DFT results

Task: estimate the DFT-LDA result for polar o-phase (Pca21) ZrO2 containing uncompensated O vacancies at a site concentration of 3.12% ((111) film at -2% biaxial strain, Zr32O62 cell, uniform polarization reversal through the tetragonal structure) (remark: the same calculation in r2SCAN+rVV10 missed its lab check; real films switch at far lower fields).
Answer: intrinsic Ec from the steepest slope of the path (forward) 10.1 MV/cm and intrinsic switching field from the maximum slope of the energy path, backward 10.6 MV/cm

Q: What does RPBE//r²SCAN+rVV10 give for the etch step (*N)2(*NH)SiF + HF(g) + H2O(g) → (*N)2SiF2 + *NH2 + H2O(g) (HF breaking the Si-N back bond (to *NH), with H2O as the proton's relay) on a-Si3N4 with 4.3 NH2/nm² and 4.3 NH/nm² (at the Si that starts bonded to F at 1.61, N at 1.70, N at 1.78 and N at 1.82 Å, whose 1.70 Å bond breaks, 1.16 nm² cell) (remark: not checked against measurements; its edge-sharing tetrahedra may be unusually reactive; one patch of a glass that a learned potential made; one site of one small amorphous model; the surface is metastable, as it has a lower form)?
A: The ΔE (separated reactants → separated products) is 1.63 eV.

Task: estimate the PBEsol ΔSCF on r²SCAN+rVV10 geometries result for an N atom (in H3N2; bonded to H and N, and to Sn of the surface; accepting 2 H bonds from O) of the adsorbed product of the step OH* + N2H4 → NHNH2* + H2O on hydroxylated rutile-phase SnO2(110) with 4.7 on-top OH and 4.7 bridging OH per square nanometre (coverage 0.78 per nm²) (remark: its lab check passed, but had no case like this; the product may have lower forms).
Answer: N 1s binding energy (referenced to the vacuum level of the adsorbate-free surface, calibrated to one measured line) 404.10 eV

Task: estimate the r²SCAN with a full core hole result for an O atom (of a hydroxyl; neighbours Ga at 1.96 Å (which has 5 O), Zn at 2.00 Å (4 O); H at 0.976 Å; 0.98 Å from the defect) at interstitial H (charge +1; as a hydroxyl; nearest metals Ga at 2.4 Å, Zn at 2.6 Å, Zn at 2.6 Å, Ga at 2.8 Å and Zn at 3.1 Å) in amorphous oxide with a metal composition of In:Ga:Zn = 1:3:6 (1 eV broadening, energy scale calibrated to ZnO's measured peak) (remark: such values missed their lab check; a learned potential made the glass).
Answer: onset energy of the oxygen K-edge NEXAFS spectrum at the 0.25 Mb level 533.57 eV, centre of gravity of the oxygen K-edge X-ray absorption spectrum over 528–548 eV 539.46 eV, O K-edge XANES peak energy (peak 1 of 3) 535.8 eV, O K-edge absorption peak energy (2nd of 3 peaks) 538.6 eV and energy position of peak 3 of 3 in the O K-edge absorption spectrum 542.1 eV

Q: What does rev-vdW-DF2 give for CH2OH adsorbed on Ru(0001) precovered with 1.9 chd per nm² (1.59 nm² cell, chd: 1,3-cyclohexadiene)?
A: The total net Bader charge summed over the adsorbate atoms is -0.33 e, the adsorbate-induced work function change is -0.12 eV and the harmonic ν_max of the adsorbate is 3409 1/cm.

Q: What does LAK on r²SCAN geometries give for a Ga atom (bonded to 4 O; 3.77 Å from the defect) at an O vacancy with one H 3.4 Å away (charge +1; as H on metal; the missing O was bonded to 2 Ga and 1 Zn; the metals nearest to the vacant site are Ga at 1.7 Å, Ga at 2.0 Å, Zn at 2.1 Å, Ga at 3.3 Å and Zn at 3.4 Å) in amorphous gallium-zinc oxide (2:1 Ga:Zn) (remark: such values missed their lab check; a learned potential made the glass; the sign means little, as η is near 1)?
A: The nuclear quadrupole coupling constant C_Q of ⁷¹Ga is -21.5 MHz.

Task: estimate the r²SCAN+rVV10 result for Pd_5/ML-MoSe2 (ML = monolayer) (lowest form found, unreacted with the surface) (remark: this method missed its lab check; this method wrongly makes the bulk metal magnetic).
Answer: ΔE per atom relative to bulk metal 1.64 eV

Q: What does ωB97X-D3(BJ) give for the reactant complex of the gas-phase ligand exchange YCp3 + AlH3 → YHCp2 + AlH2Cp (singlet)?
A: The entropy minus the summed entropies of the isolated reactants, all at 1 bar and 298 K is -136.2 J/(mol K) and the net charge of the first reactant fragment from Hirshfeld population analysis is 0.30 e.